Computed values

When ordered Ti₀.₅Zr₀.₅GeAs (#99) is calculated with DFT-PBEsol, the theoretical E_gap is 0.00 eV.
When ZnS (zinc sulphide) (#156) (under biaxial strain of -1% in the (101̄0) plane) is calculated with DD-r²SCANH (remark: doubtful: the k-mesh, or the interpolation on it, may be too coarse), the theoretical E_gap is 3.87 eV. Experiment gives unstrained ZnS (phase not stated) a band gap of 3.68 eV (300 K, direct).
When PtCuPSe₂ (#36) is calculated with AM05, the theoretical E_gap is 0.00 eV.
We ran DSH on Ga₃BP₄ (#115) (under biaxial strain of +2.25% in the (001) plane) and found that its theoretical E_gap is 1.49 eV.
When Cd₄SeO₃ (#215) is calculated with hybrid DFT (HSE06), the theoretical E_gap is 0.48 eV.
When Mo₂C (dimolybdenum carbide) (#164) is calculated with WC, the theoretical E_gap is 0.00 eV. In the lab, Mo2C (hexagonal, L'3 type, P63/mmc) shows a band gap of 0 eV (a metal, no gap).
We ran hybrid DFT (HSE06) on Hf4C2AsTe (P-6m2) and found that its theoretical E_gap is 0.00 eV.
We ran DD-r²SCANH on NaClF (#139) and found that its theoretical E_gap is 5.85 eV.
When Ba₂Hg₃Ga (#25) is calculated with hybrid DFT (HSE06), the theoretical E_gap is 0.00 eV.
When Ca₆Se₃O₂ (#12) (under biaxial strain of -0.5% in the (001) plane) is calculated with DFT-PBEsol, the theoretical E_gap is 0.00 eV.
We ran DFT (LDA) on Au₄Cu (#139) and found that its theoretical E_gap is 0.00 eV.
We ran TASK on CaMg₂CdO₄ (#65) and found that its theoretical E_gap is 4.21 eV.